Calculated properties

1. gas-phase dissociative electron attachment e⁻ + IrMe(CO) → Ir(CO) + CH3⁻: ωB97M-V//ωB97X-D3(BJ) (remark: not checked against measurements) thermochemical threshold energy at 0 K 2.19 eV
2. Al7BN8 [#8], yttrium substitutional on aluminum (Y_Al), ordered alloy, 4b site with 4 N nearest neighbors at an average distance of 1.90 Å, under the growth conditions most favorable for the defect, Δμ_Y = -1.6 eV and Δμ_Al = -0.94 eV relative to the elemental phases: r²SCAN with HSE06 band edges (remark: the host itself is unstable; the chemical potentials are unsure; not converged with the cell's size; not checked against measurements) formation energy with Fermi level in mid gap 2.11 eV
3. Ca-doped tetragonal (P42/nmc) HfO2 with Ca on 6.25% of cation sites and compensating vacancies on 3.12% of O sites, no applied stress, one SQS realization with cell contents Hf30Ca2O62: r²SCAN+rVV10 (remark: not checked against measurements; the tetragonal cell is distorted, and is tetragonal only on average) shortest edge of the pseudocubic cell 5.089 Å, middle edge of the pseudocubic cell 5.090 Å, longest edge of the pseudocubic cell 5.130 Å
4. α-cristobalite SiO2(101) with 4.9 single silanols per nm², surface O atom (bonded to Si, and to Ir of the adsorbate; accepting an H bond from O; 0.5 Å below the adsorbate-free surface's top heavy atom) beside the adsorbed product of the step O-H* + Ir(EtCp)(cod) → O-Ir(cod)* + EtCpH (cod = 1,5-cyclooctadiene), coverage 0.61 per nm²: HSE06 ΔSCF on r²SCAN+rVV10 geometries (remark: its lab check passed, but had no case like this; the product may have lower forms) core-level O 1s binding energy (from the vacuum level of the adsorbate-free surface, calibrated to one measured line) 535.85 eV, core-level O 1s binding-energy shift (relative to the substrate's own line) -2.11 eV
5. a-WO3 surface (4.1 OH nm⁻²) representing the native oxide of tungsten, dicarbonyl(cyclopentadienyl)(ethyl)ruthenium adsorbed, surface cell area 1.46 nm²: r²SCAN+rVV10 (remark: one patch of a glass that a learned potential made) change in the cell's dipole moment on adsorption (positive if its positive end points outward) 0.40 e Å, zero-point correction to the adsorption energy 0.03 eV, harmonic entropy of adsorption (250 °C, 1 bar) -195 J/(mol K)
6. Si-O bond-breaking step in wet etching of borosilicate glass (cluster model Si(OH)3-OB(OH)3⁻) by aqueous HF2⁻, 3 additional explicit H₂O, etchant at 1 mol L⁻¹, associative reaction path: ωB97M-V/C-PCM//B3LYP-D4 (remark: this method missed its lab check; continuum solvation is poor at so high a charge) Gibbs energy of the reactant complex relative to the separated reactants (25 °C) 6.3 kJ/mol, Gibbs energy of the first transition state relative to the separated reactants (Si-F forms, 25 °C) 55.4 kJ/mol, Gibbs energy of the intermediate relative to the separated reactants (adduct, 25 °C) 47.9 kJ/mol, Gibbs energy of the second transition state relative to the separated reactants (Si-O breaks and 2 H transfers, 25 °C) 57.4 kJ/mol, Gibbs energy of the product complex relative to the separated reactants (25 °C) 0.7 kJ/mol
7. CH3Cl on Si-terminated CoSi2(111): r²SCAN+rVV10//rev-vdW-DF2 (remark: the same calculation in rev-vdW-DF2 missed its lab check on binding energies) harmonic free energy of adsorption at 10 Pa (200 °C) 0.70 eV, harmonic free energy of adsorption at 10 Pa (300 °C) 0.90 eV, harmonic free energy of adsorption at 10 Pa (400 °C) 1.09 eV
8. Hf0.5Zr0.5O2/SiO2/Si(001), model's 5 O atoms bonded to three Hf in the amorphous Hf0.5Zr0.5O2 in a stack: PBEsol on HSE06 geometries (remark: atoms' shifts narrowly missed their lab check; one small model of the interface; includes this model's interface dipole) mean initial-state O 1s binding-energy shift (relative to the mean line inside the amorphous SiO2 on the channel's upper face) -0.14 eV, lowest initial-state O 1s binding-energy shift (relative to the mean line inside the amorphous SiO2 on the channel's upper face) -0.23 eV, highest initial-state O 1s binding-energy shift (relative to the mean line inside the amorphous SiO2 on the channel's upper face) 0.01 eV
9. clean (110) surface of NiAl, surface Al atom (bonded to 6 Ni and 4 Al, and to N of the adsorbate; 0.1 Å above the adsorbate-free surface's top heavy atom) beside intact adsorbed N2O, surface concentration Γ = 1.08 nm⁻²: r²SCAN+rVV10 (remark: at best metastable, as a reacted form is lower) shortest bond length Al-Ni 2.39 Å, longest bond length Al-Ni 2.73 Å, shortest bond length Al-Al 2.86 Å, longest bond length Al-Al 3.01 Å, bond length Al-N (to the adsorbate) 1.89 Å
10. Al2O3 [#167], corundum prototype, [10-11] tensile test, uniaxial stress state: RPBE (remark: the same calculation in r2SCAN missed its lab check) ideal tensile strength (first peak of the true stress) 23.9 GPa
11. amorphous phase of In-Ga-Zn-O with 2:1:1 cation stoichiometry, Zn atom (bonded to 4 O; 3.27 Å from the defect) at an O vacancy holding one H (charge -1; as H on metal; the missing O was bonded to 1 In and 2 Ga; nearest metals Ga at 1.9 Å, In at 2.0 Å, Ga at 2.7 Å, Zn at 3.1 Å and Zn at 3.3 Å): LAK on r²SCAN geometries (remark: such values missed their lab check; a learned potential made the glass; it may ionize in a larger cell; metals trap two of the electrons, and in HSE06 such forms are almost never as stable as charge +1) quadrupole coupling C_Q of ⁶⁷Zn -30.5 MHz
12. FE BaTiO3 (tetragonal, P4mm, (001) orientation) between the Co-terminated faces of two CoAl(001) electrodes shorted together, 16 cation planes thick, ending in TiO2 below and BaO above, CsCl-type CoAl strained to fit the film, abrupt single-domain model, at the bottom electrode: PBEsol with a finer k-mesh on r²SCAN+rVV10 geometries (remark: the same calculation in r2SCAN+rVV10 missed its lab check; carriers spilled into the film in r2SCAN+rVV10, so barriers and fields reflect a pinned band edge, not the interface; sensitive to spin; includes any change in the interface's bonding) change in the electron barrier on polarization switching (pointing away from the electrode minus toward it) 0.50 eV